Relaxed structures from a DFT study of In on Ga's site at the Ga core of the 90° Shockley partial in GaP (F-43m)

They can include metastable forms and reference structures, such as a clean host or a free molecule. Learned potentials proposed many of the starting structures, and made any amorphous part.

The defect in the dipole's cell (Ga287InP288, charge +3, net moment 1 μB), relaxed in r2SCAN:
576
Lattice="18.8726 -18.9398 0.0166 21.1277 18.9398 -0.0294 0 0 15.4207" pbc="T T T"
P 19.637 -16.177 0.02
Ga 21.827 -15.36 0.025
P 15.071 -13.026 0.015
P 21.738 -13.004 0.016
Ga 17.3 -12.232 0.016
Ga 23.921 -12.161 0.01
P 10.559 -9.873 0.025
P 17.277 -9.867 0.007
P 23.914 -9.819 0.003
Ga 19.503 -9.074 0.006
Ga 28.377 -5.952 0.016
Ga 8.32 -5.846 0.02
P 28.442 -3.588 0.011
P 8.309 -3.438 0.024
Ga 3.673 -2.759 0.025
Ga 1.053 0.403 0.029
P 34.078 2.706 0.005
P 7.262 2.927 0.006
Ga 36.304 3.553 -0.007
P 16.04 5.917 -0.006
P 22.68 5.928 -0.007
P 29.426 5.858 0.034
Ga 18.258 6.705 -0.01
Ga 24.925 6.712 0
Ga 31.674 6.672 0.003
P 11.665 9.061 -0.011
P 18.288 9.06 -0.002
P 24.969 9.083 -0.001
Ga 13.878 9.817 0.022
Ga 20.503 9.86 -0.008
Ga 27.209 9.879 0.012
P 20.471 12.223 -0.01
P 27.208 12.265 -0.001
Ga 16.055 12.943 -0.009
Ga 22.688 13.015 -0.01
P 22.585 15.379 -0.016
Ga 18.133 16.144 -0.019
P 3.32 -0.399 0.092
Ga 7.251 0.632 0.115
Ga 29.41 3.469 0.087
P 13.855 12.16 0.066
Ga 30.665 -2.893 0.223
P 31.267 -0.602 0.75
P 33.334 -0.605 1.642
Ga 23.405 0.409 1.847
Ga 10.499 0.626 1.786
P 16.323 -16.179 1.94
Ga 18.535 -15.373 1.949
P 18.424 -13.018 1.942
P 25.019 -12.925 1.938
Ga 13.911 -12.273 1.944
Ga 20.634 -12.219 1.944
P 13.912 -9.888 1.938
P 20.61 -9.861 1.933
P 27.213 -9.832 1.917
Ga 16.156 -9.092 1.937
Ga 22.818 -9.056 1.934
Ga 29.437 -9.122 1.926
P 29.433 -6.794 1.931
P 16.203 -6.718 1.934
P 22.856 -6.702 1.924
P 9.459 -6.648 1.948
Ga 11.726 -5.894 1.901
Ga 18.448 -5.927 1.928
Ga 25.072 -5.926 1.923
P 18.575 -3.56 1.924
P 25.167 -3.567 1.914
P 11.812 -3.511 1.86
Ga 33.757 -2.926 1.931
Ga 14.131 -2.78 1.919
Ga 20.822 -2.752 1.914
Ga 27.382 -2.818 1.931
P 27.704 -0.46 1.86
P 14.494 -0.439 1.943
P 21.137 -0.398 1.891
Ga 16.739 0.391 1.893
Ga 37.761 0.405 1.901
P 16.998 2.745 1.906
P 4.054 2.782 1.942
P 23.686 2.761 1.902
P 10.446 2.922 1.897
Ga 32.834 3.423 1.933
Ga 25.971 3.523 1.913
Ga 19.234 3.552 1.907
Ga 12.687 3.655 1.919
P 32.79 5.826 1.922
P 19.345 5.911 1.916
P 26.048 5.896 1.921
P 12.729 5.982 1.924
Ga 14.96 6.704 1.924
Ga 21.573 6.715 1.918
Ga 8.347 6.78 1.887
P 14.976 9.046 1.943
P 21.614 9.079 1.92
P 28.334 9.059 1.94
Ga 17.185 9.837 1.926
Ga 23.844 9.874 1.923
P 17.152 12.19 1.928
P 23.828 12.244 1.919
Ga 19.352 12.996 1.918
Ga 26.06 13.046 1.925
P 19.245 15.355 1.908
Ga 21.438 16.163 1.909
P 21.124 18.525 1.92
Ga 9.438 -9.051 1.954
Ga 31.632 -6.053 2.036
P 4.865 -3.517 1.951
Ga 7.108 -2.697 1.97
Ga 4.434 0.436 2.008
Ga 6.185 3.691 1.959
Ga 28.305 6.666 1.964
P 30.486 2.652 2.065
P 31.593 -3.718 2.171
P 6.812 -0.317 2.156
Ga 29.859 0.363 2.373
P 11.274 -0.412 3.699
Ga 26.598 0.386 3.739
Ga 34.304 0.38 3.717
P 28.332 -3.763 3.845
P 21.894 -3.554 3.84
Ga 17.48 -2.761 3.849
Ga 24.119 -2.762 3.838
Ga 10.715 -2.741 3.804
P 17.773 -0.403 3.848
P 24.388 -0.406 3.809
P 36.605 -0.422 3.766
Ga 20.052 0.403 3.828
P 34.049 2.728 3.839
P 13.721 2.768 3.819
P 20.321 2.757 3.832
Ga 36.297 3.54 3.83
Ga 15.944 3.554 3.834
Ga 22.575 3.557 3.83
P 16.033 5.906 3.849
P 22.683 5.922 3.84
P 9.442 6.062 3.822
Ga 18.253 6.696 3.843
Ga 24.928 6.708 3.846
Ga 11.66 6.771 3.85
P 18.284 9.051 3.849
P 24.972 9.084 3.848
Ga 20.498 9.854 3.848
P 20.467 12.215 3.845
Ga 22.682 13.008 3.844
P 22.575 15.371 3.836
Ga 18.133 16.163 3.827
P 19.644 -16.18 3.876
Ga 21.835 -15.366 3.895
P 15.066 -13.038 3.867
P 21.736 -13.014 3.874
Ga 17.297 -12.241 3.867
Ga 23.924 -12.193 3.883
P 10.557 -9.882 3.877
P 17.279 -9.878 3.86
P 23.9 -9.852 3.864
Ga 12.797 -9.068 3.864
Ga 19.505 -9.081 3.86
Ga 26.108 -9.091 3.852
P 26.117 -6.757 3.851
P 12.829 -6.678 3.854
P 19.551 -6.718 3.851
Ga 28.338 -6.08 3.858
Ga 15.094 -5.92 3.864
Ga 21.773 -5.914 3.85
Ga 8.335 -5.813 3.881
P 34.849 -3.625 3.875
P 15.2 -3.548 3.873
P 8.347 -3.387 3.893
Ga 3.659 -2.771 3.872
P 3.337 -0.406 3.896
Ga 1.086 0.405 3.854
Ga 13.502 0.413 3.855
P 27.066 2.715 3.866
P 7.244 2.922 3.882
Ga 9.404 3.754 3.862
P 29.42 5.851 3.918
Ga 31.674 6.66 3.858
P 11.663 9.096 3.852
Ga 13.888 9.809 3.879
Ga 27.214 9.885 3.86
P 13.874 12.141 3.921
P 27.219 12.278 3.852
Ga 16.056 12.959 3.861
Ga 29.396 3.462 3.984
Ga 30.449 -2.921 4.1
Ga 7.716 0.64 4.194
P 29.879 -0.614 4.642
Ga 9.929 0.633 5.28
P 27.802 -0.602 5.506
P 33.427 -0.472 5.692
Ga 23.37 0.419 5.748
Ga 37.737 0.393 5.705
P 10.502 2.872 5.711
Ga 12.699 3.623 5.736
P 21.136 18.535 5.745
P 16.3 -16.189 5.79
Ga 18.52 -15.388 5.801
P 18.416 -13.03 5.796
P 25.024 -12.956 5.817
Ga 13.945 -12.238 5.796
Ga 20.627 -12.229 5.801
P 13.93 -9.867 5.787
P 20.604 -9.871 5.789
P 27.212 -9.829 5.786
Ga 9.437 -9.057 5.805
Ga 16.17 -9.086 5.787
Ga 22.811 -9.064 5.789
Ga 29.433 -9.104 5.801
P 29.433 -6.771 5.806
P 9.45 -6.656 5.806
P 16.218 -6.721 5.777
P 22.846 -6.713 5.78
Ga 25.061 -5.951 5.779
Ga 11.71 -5.869 5.79
Ga 18.457 -5.926 5.776
P 4.812 -3.561 5.799
P 18.586 -3.562 5.765
P 25.136 -3.601 5.773
P 11.765 -3.469 5.795
Ga 27.346 -2.909 5.756
Ga 20.83 -2.752 5.767
Ga 33.74 -2.835 5.788
Ga 7.025 -2.719 5.81
Ga 14.085 -2.733 5.805
P 21.128 -0.398 5.754
Ga 16.696 0.402 5.79
P 4.051 2.773 5.809
P 17.003 2.752 5.764
P 23.666 2.768 5.766
Ga 25.936 3.548 5.767
Ga 32.917 3.53 5.805
Ga 6.207 3.644 5.831
Ga 19.243 3.55 5.762
P 19.346 5.91 5.77
P 26.035 5.913 5.781
P 32.838 5.897 5.783
P 12.745 5.96 5.759
Ga 14.963 6.708 5.78
Ga 21.575 6.706 5.769
Ga 28.29 6.688 5.82
Ga 8.345 6.78 5.767
P 14.98 9.049 5.803
P 21.609 9.069 5.774
P 28.326 9.071 5.795
Ga 17.191 9.832 5.778
Ga 23.838 9.856 5.776
P 17.162 12.181 5.778
P 23.809 12.222 5.772
Ga 19.355 13.004 5.771
Ga 26.035 13.014 5.776
P 19.247 15.367 5.758
Ga 21.443 16.171 5.764
Ga 31.641 -6.041 5.861
P 31.611 -3.702 5.946
P 6.51 -0.391 5.922
P 14.382 -0.366 5.869
Ga 4.308 0.413 5.865
P 30.68 2.696 5.926
Ga 31.287 0.403 6.23
P 9.87 -0.38 7.451
Ga 10.431 -2.715 7.643
P 24.539 -0.402 7.614
Ga 26.849 0.39 7.573
Ga 34.542 0.365 7.573
Ga 9.468 3.674 7.649
P 19.634 -16.182 7.733
Ga 21.827 -15.369 7.743
P 15.071 -13.032 7.725
P 21.738 -13.01 7.73
Ga 17.301 -12.239 7.724
Ga 23.924 -12.171 7.729
P 10.557 -9.874 7.735
P 17.281 -9.877 7.714
P 23.914 -9.826 7.718
Ga 12.802 -9.082 7.715
Ga 19.505 -9.077 7.715
Ga 26.125 -9.046 7.71
P 12.847 -6.7 7.695
P 19.552 -6.713 7.705
P 26.157 -6.699 7.711
Ga 28.377 -5.95 7.726
Ga 8.272 -5.894 7.734
Ga 15.107 -5.934 7.701
Ga 21.775 -5.909 7.706
P 15.233 -3.567 7.686
P 28.443 -3.586 7.721
P 34.843 -3.649 7.702
P 8.194 -3.52 7.74
P 21.902 -3.545 7.695
Ga 3.662 -2.761 7.738
Ga 17.504 -2.772 7.692
Ga 24.131 -2.748 7.694
P 17.823 -0.418 7.673
P 36.752 -0.428 7.665
Ga 1.055 0.398 7.741
Ga 20.063 0.406 7.673
P 27.102 2.735 7.67
P 34.077 2.704 7.715
P 7.326 2.794 7.722
P 20.323 2.759 7.691
P 13.762 2.904 7.693
Ga 36.303 3.548 7.703
Ga 15.996 3.602 7.694
Ga 22.571 3.565 7.694
P 16.057 5.942 7.706
P 22.676 5.923 7.702
P 29.425 5.857 7.744
P 9.452 6.001 7.675
Ga 11.666 6.736 7.688
Ga 18.273 6.718 7.701
Ga 24.92 6.702 7.71
Ga 31.673 6.671 7.713
P 11.668 9.065 7.698
P 18.293 9.069 7.708
P 24.956 9.069 7.709
Ga 13.881 9.821 7.732
Ga 20.506 9.863 7.702
Ga 27.193 9.855 7.723
P 20.47 12.224 7.701
P 27.172 12.23 7.71
Ga 16.057 12.945 7.701
Ga 22.685 13.013 7.701
P 22.577 15.375 7.695
Ga 18.136 16.144 7.691
P 3.312 -0.405 7.807
Ga 7.614 0.425 7.824
Ga 13.474 0.602 7.827
Ga 29.41 3.469 7.797
P 13.857 12.163 7.776
Ga 30.666 -2.893 7.933
P 31.268 -0.601 8.461
Ga 11.034 0.632 9.177
P 33.335 -0.605 9.353
P 11.777 -3.464 9.515
P 25.03 -12.969 9.638
P 13.914 -9.894 9.643
P 20.609 -9.862 9.643
P 27.212 -9.837 9.628
Ga 16.159 -9.103 9.639
Ga 22.816 -9.052 9.641
Ga 29.434 -9.119 9.633
P 29.432 -6.792 9.64
P 16.213 -6.733 9.627
P 22.855 -6.699 9.634
Ga 11.714 -5.862 9.592
Ga 18.453 -5.931 9.631
Ga 25.071 -5.923 9.635
P 18.587 -3.564 9.621
P 25.167 -3.564 9.626
Ga 33.758 -2.926 9.642
Ga 14.117 -2.755 9.587
Ga 20.831 -2.75 9.618
Ga 27.383 -2.817 9.642
P 27.703 -0.459 9.571
P 14.586 -0.413 9.6
P 21.152 -0.397 9.586
Ga 16.818 0.405 9.604
Ga 23.415 0.41 9.551
Ga 37.762 0.403 9.613
P 4.065 2.767 9.648
P 17.025 2.76 9.62
P 23.688 2.762 9.612
P 10.534 2.886 9.569
Ga 32.833 3.422 9.643
Ga 25.972 3.523 9.624
Ga 6.221 3.628 9.621
Ga 19.253 3.56 9.622
Ga 12.714 3.695 9.628
P 32.788 5.825 9.632
P 19.353 5.917 9.628
P 26.048 5.896 9.632
P 12.757 6.012 9.631
Ga 14.98 6.726 9.637
Ga 21.578 6.717 9.63
Ga 8.346 6.773 9.592
P 21.614 9.079 9.632
Ga 17.193 9.847 9.638
Ga 23.842 9.87 9.635
P 17.156 12.198 9.639
P 23.819 12.237 9.632
Ga 19.355 12.999 9.631
Ga 26.048 13.037 9.64
P 19.247 15.358 9.621
Ga 21.44 16.163 9.624
P 21.123 18.524 9.634
P 16.32 -16.181 9.652
Ga 18.531 -15.376 9.658
P 18.423 -13.02 9.653
Ga 13.91 -12.278 9.652
Ga 20.632 -12.22 9.652
Ga 9.438 -9.05 9.666
P 9.453 -6.648 9.655
Ga 31.632 -6.052 9.747
P 4.84 -3.532 9.669
Ga 7.068 -2.694 9.705
Ga 4.455 0.418 9.714
Ga 28.306 6.665 9.676
P 14.986 9.063 9.655
P 28.332 9.058 9.651
P 30.484 2.651 9.776
P 31.592 -3.717 9.882
P 6.758 -0.331 9.86
Ga 29.857 0.363 10.084
P 11.353 -0.374 11.296
Ga 34.303 0.38 11.428
P 12.832 -6.678 11.534
Ga 15.101 -5.935 11.545
P 15.219 -3.57 11.52
Ga 17.496 -2.767 11.543
Ga 24.118 -2.759 11.549
Ga 10.754 -2.69 11.49
P 17.84 -0.412 11.547
P 24.385 -0.403 11.521
P 36.604 -0.421 11.478
Ga 13.563 0.402 11.513
Ga 20.096 0.405 11.532
Ga 26.597 0.386 11.451
P 34.048 2.728 11.55
P 13.739 2.772 11.525
P 20.333 2.761 11.547
Ga 36.296 3.54 11.541
Ga 15.954 3.558 11.547
Ga 22.582 3.561 11.544
Ga 9.441 3.715 11.512
P 9.453 6.035 11.512
Ga 11.66 6.783 11.546
Ga 18.133 16.164 11.539
P 19.643 -16.18 11.584
Ga 21.834 -15.367 11.584
P 15.065 -13.038 11.577
P 21.735 -13.014 11.579
Ga 17.296 -12.241 11.576
Ga 23.925 -12.196 11.563
P 10.558 -9.881 11.587
P 17.278 -9.877 11.57
P 23.9 -9.854 11.565
Ga 12.798 -9.068 11.562
Ga 19.503 -9.08 11.568
Ga 26.108 -9.092 11.559
P 26.116 -6.757 11.562
P 19.549 -6.717 11.56
Ga 28.338 -6.08 11.569
Ga 21.771 -5.911 11.56
Ga 8.344 -5.798 11.59
P 28.331 -3.763 11.557
P 21.893 -3.551 11.551
P 34.848 -3.623 11.587
P 8.371 -3.369 11.597
Ga 3.658 -2.769 11.591
P 3.33 -0.406 11.603
Ga 1.084 0.404 11.571
P 27.066 2.716 11.577
P 7.271 2.899 11.573
P 16.042 5.911 11.561
P 22.688 5.925 11.553
P 29.42 5.852 11.63
Ga 18.26 6.7 11.556
Ga 24.932 6.712 11.557
Ga 31.674 6.66 11.569
P 11.661 9.105 11.559
P 18.288 9.054 11.561
P 24.976 9.088 11.559
Ga 13.889 9.812 11.59
Ga 20.501 9.856 11.56
Ga 27.218 9.891 11.571
P 13.874 12.144 11.633
P 20.468 12.217 11.558
P 27.227 12.285 11.562
Ga 16.056 12.961 11.573
Ga 22.683 13.009 11.558
P 22.575 15.371 11.554
Ga 29.395 3.463 11.695
Ga 30.448 -2.921 11.811
Ga 7.74 0.607 11.852
P 29.877 -0.614 12.354
Ga 9.978 0.635 12.896
P 27.8 -0.603 13.218
P 14.543 -0.462 13.413
P 33.425 -0.471 13.402
Ga 37.734 0.395 13.418
P 10.502 2.876 13.404
Ga 12.694 3.651 13.422
P 16.301 -16.186 13.501
Ga 18.521 -15.384 13.509
P 18.415 -13.026 13.507
P 25.02 -12.931 13.506
Ga 13.945 -12.234 13.505
Ga 20.627 -12.226 13.505
P 13.928 -9.862 13.492
P 20.602 -9.868 13.499
P 27.215 -9.837 13.489
Ga 9.441 -9.051 13.516
Ga 16.168 -9.081 13.495
Ga 22.81 -9.064 13.493
Ga 29.433 -9.104 13.51
P 29.432 -6.772 13.517
P 16.212 -6.714 13.482
P 22.844 -6.712 13.489
P 9.465 -6.647 13.511
Ga 25.059 -5.951 13.489
Ga 11.731 -5.885 13.478
Ga 18.454 -5.925 13.485
P 18.583 -3.561 13.475
P 25.133 -3.6 13.485
P 4.842 -3.546 13.514
P 11.818 -3.498 13.458
Ga 27.344 -2.909 13.467
Ga 14.139 -2.796 13.461
Ga 20.828 -2.751 13.478
Ga 33.739 -2.835 13.499
Ga 7.074 -2.725 13.53
P 21.132 -0.397 13.477
Ga 16.776 0.396 13.479
Ga 23.373 0.421 13.466
P 17.006 2.75 13.478
P 4.047 2.78 13.506
P 23.668 2.77 13.481
Ga 32.917 3.531 13.516
Ga 19.244 3.552 13.477
Ga 25.938 3.551 13.48
Ga 6.187 3.682 13.472
P 19.349 5.911 13.483
P 26.038 5.917 13.493
P 32.839 5.898 13.494
P 12.74 5.98 13.456
Ga 14.963 6.709 13.488
Ga 21.578 6.71 13.482
Ga 28.292 6.692 13.532
Ga 8.354 6.769 13.454
P 14.981 9.05 13.514
P 21.614 9.073 13.486
P 28.331 9.078 13.506
Ga 17.191 9.832 13.489
Ga 23.844 9.863 13.487
P 17.162 12.181 13.49
P 23.821 12.23 13.484
Ga 19.355 13.004 13.483
Ga 26.049 13.026 13.488
P 19.246 15.367 13.471
Ga 21.441 16.172 13.477
P 21.131 18.535 13.459
Ga 31.641 -6.041 13.572
P 6.537 -0.385 13.614
Ga 4.299 0.42 13.561
P 30.681 2.697 13.637
P 31.61 -3.702 13.657
Ga 31.286 0.404 13.941
P 10.666 -0.346 15.117
P 24.536 -0.403 15.332
In 13.227 0.42 15.341
Ga 26.847 0.39 15.287
Ga 34.54 0.366 15.283
Ga 9.464 3.677 15.334
Ga 12.805 -9.082 15.425
Ga 26.129 -9.05 15.414
P 12.851 -6.703 15.404
P 19.546 -6.71 15.419
P 26.158 -6.702 15.419
Ga 15.109 -5.933 15.416
Ga 21.772 -5.91 15.418
P 34.841 -3.651 15.412
P 15.233 -3.566 15.406
P 21.896 -3.546 15.409
Ga 17.502 -2.774 15.407
Ga 10.622 -2.721 15.367
Ga 24.127 -2.749 15.406
P 17.817 -0.419 15.405
P 36.749 -0.428 15.377
Ga 20.057 0.405 15.398
P 27.103 2.735 15.382
P 20.322 2.759 15.406
P 13.696 2.899 15.386
Ga 15.95 3.569 15.403
Ga 22.571 3.568 15.407
P 9.444 6.002 15.382
Ga 11.663 6.731 15.395
